DFT results

Crystal & Space group & System & Method & Remark & Substitutional energy [eV] \\
\hline
orthorhombic cadmium stannate & - & Al replacing Sn (Al(Sn)), 1 of 4 replaced & PET-OMat-S (machine-learned potential) & - & -1.27 \\
AgAlTe2 & I-42d & Sn substituting for Ag, 1 in 8 & DFT (PBEsol) & - & 1.95 \\
cubic antiperovskite Ca₃GeO & #221 & W replacing Ca (W(Ca)), 1 of 24 replaced & DFT-LDA & doubtful: it includes the strain energy of another functional's geometry & 5.40 \\
barium zirconate & #74 & Sc replacing Zr (Sc(Zr)), 1 of 8 replaced & OFR2 & doubtful: it includes the strain energy of another functional's geometry & 2.49 \\
Y5SbSe4 & C2/m & Cl substituting for Se (site 2 of 2), 1 in 20 & DFT (PBEsol) & doubtful & 1.15 \\
Mg₁₂PtIn₃ & #123 & Hg replacing In (Hg(In)) (site 2 of 2), 1 of 6 replaced & DFT (PBEsol) & - & -0.35 \\
CaAu2Ge2 & I4/mmm & Sb substituting for Ge, 1 in 10 & r2SCAN meta-GGA & - & 0.02 \\
wurtzite magnesium selenide & #186 & Bi replacing Mg (Bi(Mg)), 1 of 24 replaced & DFT-LDA & doubtful: it includes the strain energy of another functional's geometry & 3.76 \\